Simulation summary

Compound, Space group, System, Method, Remark, Result
cubic diamond (C), -, "V(C)-Ge(C) pair, charge -1, spin 1/2, about C2h symmetry, nucleus: C with 4 C at 1.54 to 1.56 Å, 2.46 Å from the atom with the most spin, mean of 4 alike", r2SCAN on HSE06 geometries, in a test radical the isotropic part was over 25% off the all-electron value, isotropic ¹³C hyperfine coupling constant 9.78 MHz; dipolar ¹³C hyperfine coupling constant T (A∥ = a_iso + 2T) 1.81 MHz
HCHO* dissociation to HCO* + H* on CO/Rh(111) with 9.9 CO species/nm², -, A = 1.01 nm², rev-vdW-DF2, "this method missed its lab check on clean surfaces' barriers; the barrier may be too high, as the path starts above the reactants' lowest state", activation barrier relative to the adsorbed reactant 0.55 eV; transition-state energy relative to the separately adsorbed products 0.78 eV; difference in gas-referenced transition-state energy between the covered and clean surfaces (covered − clean) 0.77 eV
"near-interface Ga dangling bond (three N neighbours) with an extra Cl, SiO2 on polar-face GaN", -, "SiO2/GaN interface 1, gallium-polar (0001) orientation of the GaN, 0.6 Å into the GaN", HSE, one site in one model; one charge is only metastable; a lower structure may be missing; the passivant doesn't stay bonded at the defect; the defect moves or rebonds away from this site; its depth differs with its charge; this method missed its lab check, Fermi level position above the GaN VBM where the stable charge state changes between -1 and -2 4.23 eV
amorphous SiO2 surface model (OH coverage = 4.1 nm⁻²), -, "band of the bend of OH bonded to Si (mixed with the Si-O stretch of OH bonded to Si; umbrella of SiH3 bonded to O; the 2nd highest in wavenumber of 3 such; one mode per cell) at the reacting site after the step O-H* + SiH3(NiPr2) → O-SiH3* + HNiPr2, simulation cell of 1.5 nm²", r2SCAN+rVV10, "not checked against measurements; one small patch, and a learned potential made the glass; the product may have lower forms", IR intensity per cell with the field normal to the surface 180 km/mol
amorphous gallium-zinc oxide (1:2 Ga:Zn), -, "Ga atom (bonded to 4 O; 3.87 Å from the defect) at interstitial H (charge -1; as H on metal; nearest metals Zn at 1.6 Å, Zn at 1.8 Å, Ga at 3.2 Å, Ga at 3.4 Å and Zn at 3.5 Å)", r²SCAN, "not checked against measurements; a learned potential made the glass; usually not the lowest form at this charge; includes a lasting rearrangement of the glass; without the cell's charged background, about 0.2 eV higher per unit of positive charge; with the core hole its sign may differ", "initial-state Ga 1s binding energy relative to the average for gallium in the defect-free film 0.21 eV; Ga 1s BE shift (initial state only, same atom, defective minus pristine) -0.01 eV"
an extra Cu atom in amorphous Ga2O3, -, "charge +1, mean over cells", r²SCAN, a learned potential made the glass, Q_Bader(Cu) at the initial minimum of the migration path 0.70 e; net spin moment at the start of migration 0.0 Bohr magnetons; nearest-neighbour distance of Cu in the initial state of migration 1.81 Å; E_strain of the glass (initial state of migration) 0.70 eV
sphalerite (SZn), -, "nitrogen hopping between interstitial positions, path: the lowest for long-range travel, charge -1", r²SCAN, a rival form or path lies close; not checked against measurements, "migration volume ΔV_m = ∂E_m/∂P 1.0 Å³; rate of change of the diffusion barrier with equibiaxial tensile strain in the (001) plane, lowest value over orientations -78 meV/%; strain derivative of the migration barrier for biaxial strain in the (001) plane (tensile positive), maximum over orientations 49 meV/%; smallest signed change in migration barrier per unit tensile strain over all orientations, uniaxial stress along [110] -51 meV/%; upper limit over orientations of the slope of hopping barrier versus tensile strain, uniaxial loading along [110] 47 meV/%"
"ZrO2(001) (monoclinic, hydroxylated, bridging OH at 7.5 nm⁻²)", -, "C atom (in C3H9Si; bonded to 3 H and Si; one of 3 alike) of reacted SiMe3Cl (split into C3H9Si (on O) and Cl (on Zr)), adsorbed at a surface density of 0.93 × 10¹⁴ per cm²", r2SCAN ΔSCF on r2SCAN+rVV10 geometries, "its lab check passed, but had no case like this; other products may be lower", "C 1s core ionization energy (relative to the vacuum level of the surface with no adsorbate, calibrated using one experimental peak) 288.77 eV"
a-Si:H supercell of composition H12Si108 (hydrogen atomic fraction 10%), -, "reaction Si-Si + CH3OH → Si-OCH3 + H-Si of one molecule with one Si-Si bond, typical single bond, r = 2.29 Å, attacked Si (2 H, 2 Si), leaving Si (4 Si, at 101°, 103° and 132° to the bond)", r2SCAN+rVV10, not checked against measurements; a learned potential made the glass; some cells of the glass have a lower form, reactant complex energy with respect to the isolated molecule and the empty glass 0.90 eV
HfO4Si, I41/amd, "Ti(Hf)-Al(Si) pair, charge +2, spin 3/2, about C1 symmetry, nucleus: Al with 4 O at 1.69 to 1.81 Å, part of the defect, 1.81 Å from the atom with the most spin", HSE, -, ²⁷Al C_Q -14.8 MHz; asymmetry of the EFG tensor 0.64; site spin magnetisation (Voronoi-cell integration) -0.006 electrons; local s-channel spin population (PAW-sphere projection) -0.005 electrons; atomic p spin population ρ_p (PAW sphere) -0.009 electrons; d-orbital spin population in the atom's PAW sphere 0.002 electrons
gaseous SiOF2, -, name: difluorooxosilicon, binary-encounter-Bethe (BEB) theory on G0W0 levels//ωB97X-D3(BJ), not checked against measurements, "σ_ion (total, electron impact, 200 eV) 5.51 Å²; σ_ion (total, electron impact, 500 eV) 3.55 Å²; σ_ion (total, electron impact, 1000 eV) 2.24 Å²"
product complex of the gas-phase abstraction Pt(CH3)2(cod) + O → Pt(cyclo[CH2CH2CHCHCH2CHCHCH])(CH3)2 + OH, -, "triplet; cod: 1,5-cyclooctadiene", ωB97X-D3(BJ), -, length of the C–H bond that is cleaved in the reaction 3.78 Å; C-H MBO (bond broken on reaction) 0.00; O-H internuclear distance for the bond formed in going from reactants to products 0.97 Å; O-H Mayer bond order (bond formed by the reaction) 0.96
oxygen vacancy near the a-Hf0.5Zr0.5O2/a-SiO2 interface, -, "1.2 Å into the amorphous Hf0.5Zr0.5O2 from interface 1, total charge 0, reaction: the O vacancy + H2 → 2 H on its cations", r²SCAN, one path at one site in one model; the H2 is bound to the site; not checked against measurements, "transition-state energy relative to the isolated neutral site and gas-phase H2 0.59 eV; FS energy referenced to the separated reactants, neutral site and gas-phase H2 -1.31 eV"
rock-salt ZnO with 4.17% Al substitution and 2.08% compensating cation vacancies (both per cation site), -, "cell and ions relaxed to zero stress, single Zn45Al2O48 SQS cell", r2SCAN+rVV10, -, cell volume normalized per cation site 19.08 Å³
SiH3CH3* dissociation to SiH2CH3* + H* on the (111) face of Si-terminated NiSi2 carrying 1.7 PF3 per nm², -, A = 1.15 nm², harmonic transition-state theory on RPBE//rev-vdW-DF2, "the reactant is unbound in this method, so this means little", log10 k_fwd (s⁻¹) at 200 °C 0.4; log10 k_fwd (s⁻¹) at 300 °C 2.3; log10 k_fwd (s⁻¹) at 400 °C 3.6
beta-N4Si3, -, "B(Si), neutral charge state with 1 unpaired electron", GGA-PBEsol, -, B–N distance to the 3 nearest N neighbors 1.60 Å; d(B–N) for the 4th nearest N atom 1.65 Å